DFT results

Crystal	Symmetry	System	Theory	Remark	Result
the gas-phase ion-pair formation e⁻ + TeCl(NEt2) → TeCl⁻ + NEt2⁺ (rearranged) + e⁻	-	-	B2GP-PLYP-D3(BJ)//ωB97X-D3(BJ)	not checked against measurements	thermochemical onset at 0 K 4.81 eV
aqueous H$_{2}$O$_{2}$–F⁻ oxidation of the Si–Si bond of SiH$_{2}$F–SiH$_{3}$ as a molecular model of silicon	-	microsolvated by 3 additional waters, 1 M etchant with its components preassociated, oxidation via a stepwise route	PBE0-D3(BJ)/SMD//B3LYP-D4	this method missed its lab check; the change with temperature is unreliable	decadic logarithm of the Eyring–Polanyi rate per bond in s⁻¹ at 80 °C with the pre-formed etchant complex at 1 mol dm⁻³ 5.7
initially unpassivated, dimerized silicon (100) in the buckled p(2×2) structure, after adsorbing 3.4 sulfur atoms per nm²	-	removal of one surface atom as SiS(g), A = 1.18 nm² per surface cell	rev-vdW-DF2//r2SCAN+rVV10	not checked against measurements; a rebuilt layer, which a real surface needn't reach; an upper bound	energy cost of removal at the easiest site found, with any ligands abstracted from the surface 3.92 eV
dissociation of adsorbed Si$_{2}$Cl$_{6}$ into 2 adsorbed SiCl$_{3}$ on the Co/Si-terminated CoSi$_{2}$(110) surface	-	-	rev-vdW-DF2	this method missed its lab check; DFT didn't follow the whole path	activation energy from the adsorbed reactant 0.36 eV; apparent activation barrier, referenced to the gas-phase reactant -0.22 eV
bare ($\bar{1}$11) surface of monoclinic HfO$_{2}$	-	O atom (in C9H21O3Ti; bonded to C and Ti, and to Hf of the surface; one of 2 alike) of the adsorbed product of the step Ti(OiPr)4 → Ti(OiPr)3* + OiPr*, at a coverage of 0.76/nm²	HSE06 ΔSCF on r2SCAN+rVV10 geometries	not checked against measurements; the product may have lower forms	ΔE$_{B}$(O 1s) relative to O bonded to C and Ti in the free TTIP molecule 0.59 eV
gallium arsenide (GaAs)	-	Pt-for-Ga substitution, charge -2, spin 1/2, about Cs symmetry, nucleus: As with 3 Ga at 2.40 to 2.43 Å and 1 Pt at 2.41 Å, 2.41 Å from the atom with the most spin, mean of 2 alike	DFT-HSE06	the isotropic part lacks core polarization; in a test radical the isotropic part was over 25% off the all-electron value	⁷⁵As principal hyperfine coupling constant of smallest magnitude 31.4 MHz; ⁷⁵As A-tensor principal value (second largest in magnitude) 34.0 MHz; ⁷⁵As principal hyperfine coupling constant of largest magnitude 64.7 MHz
interstitial H in a non-crystalline In-Hf-Zn mixed oxide (In:Hf:Zn = 3:1:2 by moles of metal)	-	-	DFT-r2SCAN	a learned potential made the glass; not checked against measurements; the RPA puts such levels lower in energy; some of its traps are shallow in r2SCAN, and may ionise in a larger cell	standard deviation over sites of the Fermi level at which charge states +1 and -1 have equal formation energy 0.17 eV; standard deviation of the (+1/-1) charge transition level over sites, after any downhill hop in each charge state 0.15 eV
nitrided GeO$_{2}$ film on the Ge(001) substrate	-	added F atom (bonded to 1 Ge at 1.75 Å; 0.3 Å into the Ge from the interface) at a Ge dangling bond (backed by three Ge) with added F (charge 0; 0.7 Å into the Ge from the interface) in a stack	PBEsol ΔSCF on HSE06 geometries	atoms' shifts narrowly missed their lab check; one small model of the interface	F 1s peak position in binding energy (zero at the Ge VBM, one-point experimental calibration) 684.33 eV
polar orthorhombic (Pca21) Hf0.5Zr0.5O2 with Tm on 6.25% of the cation sites and compensating vacancies on 1.56% of the O sites	-	stress-free, one quasi-random Hf15Zr15Tm2O63 cell, uniform polarization reversal with the polar and spacer layers swapping roles	r2SCAN+rVV10	-	mean anion displacement relative to the cations 0.538 angstrom; effective charge of an anion over its travel -1.96 e
one Cr atom on free-standing pristine monolayer 1H-MoS$_{2}$, at 6% biaxial tension	-	-	r2SCAN+rVV10	this method missed its lab check	depth of the deepest binding site below the free-atom energy (positive if bound) 2.19 eV; transition-state energy for penetration relative to the free atom -1.14 eV; most favorable site energy measured from bulk chromium 1.55 eV; transition-state energy of through-layer migration, bulk chromium as reference 2.61 eV
a-InGaZnO$_{4}$	-	O atom (bonded to 1 In, 1 Ga and 2 Zn; 3.64 Å from the defect) at an O vacancy with one H 2.3 Å away (charge +1; as H on metal; the missing O was bonded to 1 In, 1 Ga and 2 Zn; the metals nearest to the vacant site are Ga at 2.0 Å, Zn at 2.2 Å, Zn at 2.4 Å, In at 3.0 Å and Ga at 3.1 Å)	DFT-r2SCAN	such values missed their lab check; a learned potential made the glass	¹⁷O quadrupolar coupling constant C_Q 3.13 MHz; electric field gradient asymmetry parameter 0.11
Al-doped monoclinic Hf$_{0.25}$Zr$_{0.75}$O$_{2}$ (P21/c) with Al on 6.25% of cation sites and charge-compensating vacancies on 1.56% of O sites	-	zero stress, one Zr$_{23}$Hf$_{7}$Al$_{2}$O$_{63}$ special quasirandom structure (SQS)	HSE06 on r2SCAN+rVV10 geometries	not checked against measurements	energy relative to the polar o-phase (Pca2_1) -61.1 meV per formula unit
α-As$_{2}$Te$_{3}$	-	Ti-for-As substitution, 4i site, CN = 6 (Te), mean d = 2.87 Å	r2SCAN+rVV10 with HSE06 band edges	this method missed its lab check on levels	ZPL for capture of a valence-band hole (initial charge state 0) 0.60 eV
α-quartz SiO2	P3221	Ga on Si's site next to interstitial K, charge +1, spin 1/2, about C1 symmetry, nucleus: O with 2 Si at 1.60 to 1.63 Å, 2.52 Å from the atom with the most spin	r2SCAN on HSE06 geometries	HSE06, which gave the structure, may spread the hole too far; in a test radical the isotropic part was over 25% off the all-electron value	isotropic hyperfine parameter a for ¹⁷O -19.0 MHz; uniaxial hyperfine constant b of the oxygen-17 nucleus (A∥ = a + 2b) -15.3 MHz
Nb at the Σ13 (31-40)[0001] symmetric tilt grain boundary in hcp Ru	-	substituting for Ru 0.9 Å from the boundary plane, one solute atom per 0.83 nm²	DFT-r2SCAN	this method missed its lab check	energy change on moving the solute from a substitutional site in bulk Ru to the segregation site -0.52 eV
amorphous ternary oxide containing indium and gallium in a mole ratio of 1 to 1	-	O atom (bonded to 1 In and 2 Ga; 3.45 Å from the defect) at an O vacancy holding one H (charge -1; as H on metal; the missing O was bonded to 3 In and 1 Ga; nearest metals Ga at 1.7 Å, In at 2.0 Å, In at 2.4 Å, In at 2.7 Å and In at 2.9 Å)	DFT-r2SCAN	not checked against measurements; a learned potential made the glass; the structure isn't a minimum in HSE06; it may ionize in a larger cell; metals trap two of the electrons, and in HSE06 such forms are almost never as stable as charge +1; without the cell's charged background, about 0.2 eV higher per unit of positive charge; with the core hole its sign may differ	O 1s binding energy shift in the initial-state approximation, relative to the O mean in the pristine film -0.56 eV; initial-state contribution to the O 1s binding energy shift, referenced to the same atom with no defect present -0.15 eV
binding of C$_{6}$H$_{6}$NO$_{6}$³⁻ to [Ga(H$_{2}$O)$_{6}$]³⁺ in water to give [Ga(C$_{6}$H$_{6}$NO$_{6}$)(H$_{2}$O)$_{2}$] and 4 H$_{2}$O	-	ligand, in any protonation state: nitrilotriacetate	PBE0-D3(BJ)/SMD//B3LYP-D4 with no outer waters	the same calculation in ωB97M-V/SMD missed its lab check; the method's mean absolute error on like measurements is 10.0 log units	log10 of the association constant at 25 °C 50.1
amorphous ternary oxide containing indium and gallium in a mole ratio of 1 to 5	-	Ga atom (bonded to 5 O at 1.85 to 2.32 Å), sample 5, generated by quenching, no defect introduced	LAK on r2SCAN geometries	such values missed their lab check; a learned potential made the glass	⁷¹Ga NMR quadrupolar coupling parameter C_Q -29.7 MHz
h-BN-like Zn$_{0.67}$Mg$_{0.33}$O with 12.5% Al and 6.25% compensating vacancies on the cation sublattice, constrained to be planar	-	zero stress, one Zn$_{23}$Mg$_{16}$Al$_{6}$O$_{48}$ special quasirandom structure (SQS)	DFT (LDA)	not checked against measurements	unit-cell parameter a 3.384 angstrom; unit-cell dimension along the c axis 4.219 angstrom
amorphous In2O3	-	O atom (of a hydroxyl; neighbours In at 2.23 Å (which has 5 O), In at 2.31 Å (5 O), In at 2.38 Å (5 O); H at 0.980 Å; 0.98 Å from the defect) at interstitial H (charge +1; as a hydroxyl; nearest metals In at 2.6 Å, In at 2.7 Å, In at 2.8 Å, In at 2.9 Å and In at 2.9 Å)	DFT-r2SCAN	not checked against measurements; a learned potential made the glass; without the cell's charged background, about 0.2 eV higher per unit of positive charge; with the core hole its sign may differ	O 1s binding energy shift in the initial-state approximation, relative to the O mean in the pristine film 0.83 eV; initial-state contribution to the O 1s binding energy shift, referenced to the same atom with no defect present 1.46 eV
Ga diffusion along the Σ5(310)[001] STGB in fcc Rh	-	-	RPBE	the same calculation in r2SCAN missed its lab check	energy of substitutional Ga above the most favourable Ga configuration there 0.00 eV; E(Ga_Rh + V_Rh pair) − E(most stable Ga state there) 1.12 eV; relative energy of the Ga interstitial or interstitialcy, referenced to the most stable Ga state there 0.55 eV
bond-breaking step MoO$_{2}$Cl$_{2}$* → MoOCl$_{2}$* + oxygen adatom on molybdenum (321) with a preadsorbed CO density of 7.2 nm⁻²	-	lateral cell area: 1.11 nm²	optB88-vdW//rev-vdW-DF2	the same calculation in rev-vdW-DF2 missed its lab check on clean surfaces' barriers; the layer rearranges into a higher form than its reference, and a lower one may exist; it may split as it lands	activation energy from the adsorbed reactant 0.48 eV
interstitial oxygen close to the interface of o-Hf$_{0.5}$Zr$_{0.5}$O$_{2}$(100) with amorphous Al$_{2}$O$_{3}$	-	4.1 Å into the amorphous Al2O3 from interface 1, bonded to 3 Al at charge 0, bonded to 3 Al at charge -2, Fermi level at the VBM of orthorhombic Hf0.5Zr0.5O2, against O2 molecules	DFT-HSE06	one site in one model; the defect moves or rebonds away from this site; not checked against measurements	defect formation energy in charge state 0 0.92 eV
nitrided SiO2 on 4H-SiC(11-20)	-	C atom (bonded to 1 C at 1.63 Å and 3 Si at 1.91 to 1.95 Å; bonded to the added C; 3.6 Å into the 4H-SiC from the interface) at C on Si's site (charge 0; 2.3 Å into the 4H-SiC from the interface) in a stack	r2SCAN ΔSCF on HSE06 geometries	atoms' shifts narrowly missed their lab check; one small model of the interface	C 1s binding energy shift with respect to the same atom without the defect 0.69 eV
MgZnO$_{2}$ (Pmc21) with Sb replacing 6.25% of the Mg atoms, i.e. 1.3×10²¹ Sb atoms per cm³	-	ordered alloy host, neutral dopants in a periodic supercell, lattice fixed at undoped r2SCAN values, C$_{s}$ site, without spin-orbit coupling	LAK on r2SCAN geometries	the same calculation in HSE06 missed its lab check; another form is close in energy, and other methods may prefer it	absorption-edge blueshift of the pristine host in the rigid-band approximation (RBA) at equivalent electron doping 1.094 eV; rigid-band electron optical effective mass of the undoped host at equal carrier density 0.505 m_e; unscreened plasma energy of the undoped host in the rigid-band approximation at the same electron concentration 1.90 eV
HfZrO4	Pc	Rh on Hf's site, net spin 1 μB at charge -2 and 0 μB at charge -3, in a metastable form at charge -2	HISS	the host also self-traps holes; such barriers missed their lab check, and real ones can be far lower	non-radiative hole-capture barrier by Marcus theory, starting from charge state -3 2.16 eV
gaseous V(NtBu)Cl3⁺	-	doublet, cation of: (tert-butylimido)trichlorovanadium	ωB97X-D3(BJ)	the ion is at best metastable	ZPE correction 3.545 eV
SiC	F-43m	in compression along [110], other stresses relaxed	DFT-PBEsol	not checked against measurements; in r2SCAN an instability sets in before the peak	ideal compressive strength (first maximum of the true stress) 118.7 GPa; compressive engineering strain at peak stress 20 %
Hf in place of one Ni atom in the top plane of the ferromagnetic Ni(100) surface	-	-	r2SCAN+rVV10 on rescaled rev-vdW-DF2 geometries	the same calculation in rev-vdW-DF2 missed its lab check on pure metals	E$_{f}$(Hf_Ni) vs. solid Hf and FM bulk Ni -1.72 eV; ΔE$_{seg}$ (this site minus the equivalent site at 5.2 Å depth) -0.84 eV
fully strained Al$_{0.25}$Ga$_{0.75}$N on (0001) GaN	-	Al atom (bonded to 3 N at 1.86 Å; 2.1 Å from the defect's centre; 4.0 Å into the Al0.25Ga0.75N from the interface at the Ga face (0001) of GaN) at an N vacancy (charge +1; 6.1 Å into the Al0.25Ga0.75N from the interface at the Ga face (0001) of GaN) in a stack	r2SCAN ΔSCF on HSE06 geometries	atoms' shifts narrowly missed their lab check; one small model of the interface; the alloy is an ordered stand-in; the frozen core made Al's shifts 12% off in test molecules	Al 2p binding energy minus its average over interior sites of the Al$_{0.25}$Ga$_{0.75}$N without the defect 0.81 eV
bare Ir(111) surface	-	band of the rock of CH3 bonded to C (mixed with the twist of CH2 bonded to C and Ir; the lower in wavenumber of 2 such; 2 modes per cell) at the reacting site before the step Et* + H* → C2H6 (earlier: C2H6 dissociates at a bond to H), A$_{cell}$ = 1.0 nm²	DFT-PBEsol	such values missed their lab check in r2SCAN+rVV10	intensity-weighted average harmonic wavenumber 898 cm⁻¹
tetragonal (P42/nmc) HfO2 with Sc on 6.25% of the cation sites and Mo on 3.12% of the cation sites	-	stress-free, one quasi-random Hf29Sc2MoO64 cell	r2SCAN+rVV10	-	cell volume divided by the number of cation sites 32.94 Å3